| compound | space group | case | theory | remark | result |
|---|---|---|---|---|---|
| TiIrCo4 | F-43m | Fe_Co defect, on 1 of 16 sublattice sites | r2SCAN | doubtful | lattice constant a 6.631 Å; mean distance from the doped site to its 6 nearest neighbours 2.350 Å; change in volume per atom 0.310 % |
| BaMnCoP2 | I-4m2 | (100) surface, 5.7 Å film | r2SCAN+rVV10 | doubtful | net moment 0.66 μB per atom |
| Bi3SbGa2Te9 | Cm | 2D form, 1 monolayer | HSE03 | - | calculated smallest direct gap 0.921 eV |
| PtNi3Cu2Al4 | P3m1 | Ga_Al defect (next to 3 Al, 2 Ni and 3 Pt), on 1 of 16 sublattice sites | r2SCAN+SOC | - | density of states within about 0.4 eV of the Fermi level 0.471 states/eV per atom |
| hexagonal close-packed Al | - | Ge_Al defect, x_Ge = 2.08% | PBEsol | - | density of states within about 0.4 eV of the Fermi level 0.444 states/eV per atom |
| Sc5Ir3 | P63/mcm | - | TM | - | density of states within about 0.4 eV of the Fermi level 0.793 states/eV per atom |
| AgCd2TlS4 | I-42m | - | r2SCAN | - | calculated band gap 0.55 eV |
| Zr2CoNi | P21/m | - | LDA | - | density of states within about 0.2 eV of the Fermi level 0.844 states/eV per atom |
| Nb2WSi3C6 | P3m1 | As_C defect (site 1 of 6), on 1 of 24 sublattice sites | vdW-DF2 | - | density of states within about 0.4 eV of the Fermi level 0.333 states/eV per atom |
| MnFe4Ni | Amm2 | (010) surface, 7.1 Å film | r2SCAN | - | net moment 2.74 μB per atom |
| ordered In0.5Al0.5As0.125P0.625Sb0.25 | P1 | - | SevenNet-l3i5+D3(BJ) (machine-learned potential) | - | shear modulus (Hill average) 28.44 GPa; Young's modulus (Hill average) 74.11 GPa; highest zone-centre vibration of the computed cell 424.1 cm⁻¹; energy of mixing from In2Al2P3Sb and In2Al2As3Sb in the Cm structure 2.993 meV/atom; Poisson's ratio (Hill average) 0.303; Vickers hardness (empirical estimate) 4.295 GPa |
| Hf2AlN | R-3m | - | HSE06 | - | density of states within about 0.4 eV of the Fermi level 0.281 states/eV per atom |